DFT results

HfNbNi2 (P4/mmm), at 9 GPa
functional: GGA-PBEsol
remark: without LO-TO splitting
highest zone-center phonon: 217 cm-1